crystal & symmetry & method & result \\
\hline
nickel rhodium platinum silicide (Ni$_2$RhPtSi$_2$) & P4mm & r2SCAN meta-GGA & unscreened plasma energy of free electrons 3.78 eV; least unscreened plasma energy over polarisations 3.63 eV; lowest plasmon 20.38 eV; sunlight absorbed by an opaque piece 50 %; daylight through a 10 nm film 22 %; width of hyperbolic range 0.00 eV \\
intermetallic GdCuAl & P$\bar{6}$2m & r2SCAN meta-GGA & unscreened plasma energy of free electrons 3.18 eV; least unscreened plasma energy over polarisations 2.95 eV; lowest plasmon 14.06 eV; plasmonic quality −ε1/ε2 at 633 nm 0.04; sunlight absorbed by an opaque piece 43 %; daylight through a 10 nm film 24 % \\